Simulation summary

## pristine C54-TiSi₂(001), tetrakis(dimethylamido)hafnium adsorbed on a full inhibitor layer of trimethoxy(propyl)silane (bound by Si(nPr)(OMe)3 → SiC5H13O2* + CH3O*; 1.3 per nm²), less one molecule per cell,, slab cell with a surface area of 1.57 nm²
r²SCAN+rVV10 results
remark: the slab has a lower form
shortest Hf–Si distance between the molecule and the surface (Hf in the molecule, Si in the surface): 2.76 Å
shortest N–Ti distance between the molecule and the surface (N in the molecule, Ti in the surface): 2.12 Å
height of the precursor's Hf relative to the undisturbed layer's topmost non-H atom: -1.3 Å
Q_Bader(adsorbate): -0.36 e